Simulation summary

rhombohedral BiAgO2 (space group R-3m, #166) by r²SCAN+D4 => calculated smallest direct gap 2.340 eV
orthorhombic GeTi3C3Sn (space group Pmmm, #47) by DFT-LDA => density of states within about 0.2 eV of the Fermi level 0.288 states/eV per atom
monoclinic P2Se3 (diphosphorus triselenide) (space group P21/c, #14), -1.2% axial strain in the [100] direction by PBE+D3(BJ) => lattice constant a 5.434 Å, lattice constant b 13.32 Å, lattice constant c 8.213 Å, density 4.101 g/cm³, mean distance to the nearest neighbour 2.303 Å, shortest distance from P to its first shell of neighbours 2.294 Å
trigonal Zn5HgSe2Te4 (space group P3m1, #156) by DFT-LDA => volume 26.5 Å³/atom